Calculated properties

With r²SCAN, we obtain for B_i[0] in Ir3Ru in No. 221 (periodic cell with 32 atoms) a maximum host-atom displacement of 0.121 Å.
Calculations on CuH2Rb in No. 227 with DD-r2SCANH yield a calculated bandgap energy of 3.92 eV.
With r²SCAN, we obtain for Ag_Ni (next to 4 Mn, 4 Ni and 4 Pt) in Co2Mn3Ni4Pt3 in No. 99 (Ag doping level: 25%) an a of 3.920 Å, a lattice constant c of 10.37 Å, a mean dopant-site bond length (CN = 12) of 2.732 Å and a change in average atomic volume of 4.159 %.
With vdW-DF2, we obtain for Hf_Lu in AlAuLu in No. 157 (1 out of 9) a density of electronic states g(E) within roughly 0.4 eV on either side of the Fermi level of 0.485 states/eV per atom.
With WC, we obtain for Bi_Nb (4-fold site) in Nb5Si3 in No. 69 (1 out of 20) a density of electronic states g(E) within roughly 0.4 eV on either side of the Fermi level of 0.509 states/eV per atom.
With PBEsol, we obtain for Au4Ag2Sn3 in C2/m an E_form of -0.09 eV per atom.
With N12, we obtain for the (001) surface of TaNb2W8 in C2/m (13.7 Å film) (remark: doubtful: it includes the strain energy of another functional's geometry) a surface energy σ of 3.78 J/m².
With HSE06, we obtain for the (10-10) facet of Ga3Ni2RhZr3 in No. 189 (12.0 Å thin film) (remark: doubtful: it includes the strain energy of another functional's geometry) a surface energy σ of 2.30 J/m².